Calculations on TlPb$_2$BrF$_4$ (space group P4/mmm, no. 123) with r2SCAN with spin–orbit coupling yield a VB spin splitting of 0.00 meV, a valence-band spin-splitting constant of 0.00 eV Å, an energy separation of the spin-split conduction bands of 0.00 meV and a spin-splitting coefficient α$_{CB}$ of 0.00 eV Å.
With r2SCAN with spin–orbit coupling, we obtain for BaCuCl3 (space group P21/c) a VB spin splitting of 0.00 meV, a valence-band spin-splitting constant of 0.00 eV Å, an energy separation of the spin-split conduction bands of 0.00 meV and a spin-splitting coefficient α$_{CB}$ of 0.00 eV Å.
With r2SCAN with spin–orbit coupling, we obtain for BaPt$_2$S$_3$ (space group P4$_1$2$_1$2, no. 92) a VB spin splitting of 0.00 meV, a valence-band spin-splitting constant of 0.06 eV Å and an energy separation of the spin-split conduction bands of 10 meV.
Calculations on K2PdSe2 (space group Immm) with r2SCAN with spin–orbit coupling yield a VB spin splitting of 0.00 meV, a valence-band spin-splitting constant of 0.00 eV Å, an energy separation of the spin-split conduction bands of 0.00 meV and a spin-splitting coefficient α$_{CB}$ of 0.00 eV Å.
Calculations on SrSnTe$_2$ (space group P4/mmm, no. 123) with r2SCAN with spin–orbit coupling yield a VB spin splitting of 0.00 meV, a valence-band spin-splitting constant of 0.00 eV Å, a spin-orbit split-off energy of the conduction band of 0.43 eV, an energy separation of the spin-split conduction bands of 0.00 meV and a spin-splitting coefficient α$_{CB}$ of 0.00 eV Å.
Calculations on Na$_2$PSe$_2$S (space group C2/m, no. 12) with r2SCAN with spin–orbit coupling yield a VB spin splitting of 0.00 meV, a valence-band spin-splitting constant of 0.00 eV Å, an energy separation of the spin-split conduction bands of 0.00 meV and a spin-splitting coefficient α$_{CB}$ of 0.00 eV Å.
Calculations on NaP₂S₆Y (space group P-1) with r2SCAN with spin–orbit coupling yield a VB spin splitting of 0.00 meV, a valence-band spin-splitting constant of 0.00 eV Å, an energy separation of the spin-split conduction bands of 0.00 meV and a spin-splitting coefficient α$_{CB}$ of 0.00 eV Å.
Calculations on ordered K$_{0.5}$Na$_{0.5}$CaCl$_3$ (space group R3, no. 146) with r2SCAN with spin–orbit coupling yield a VB spin splitting of 0.00 meV and an energy separation of the spin-split conduction bands of 0.00 meV.
Calculations on Cs2KNa2ReO6 (space group C2/m) with r2SCAN with spin–orbit coupling yield a VB spin splitting of 0.00 meV, a valence-band spin-splitting constant of 0.00 eV Å, an energy separation of the spin-split conduction bands of 0.00 meV and a spin-splitting coefficient α$_{CB}$ of 0.00 eV Å.
Calculations on MgAl$_2$B$_{28}$ (space group P1, no. 1) with r2SCAN with spin–orbit coupling yield a VB spin splitting of 0.00 meV and an energy separation of the spin-split conduction bands of 0.00 meV.
With r2SCAN with spin–orbit coupling, we obtain for CsLi3Cl4 (space group Cmcm) a VB spin splitting of 0.00 meV, a valence-band spin-splitting constant of 0.00 eV Å, an energy separation of the spin-split conduction bands of 0.00 meV and a spin-splitting coefficient α$_{CB}$ of 0.00 eV Å.
With r2SCAN with spin–orbit coupling, we obtain for Cd$_4$OF$_6$ (space group P4$_2$/nmc, no. 137) a VB spin splitting of 0.00 meV, a valence-band spin-splitting constant of 0.00 eV Å, an energy separation of the spin-split conduction bands of 0.00 meV and a spin-splitting coefficient α$_{CB}$ of 0.00 eV Å.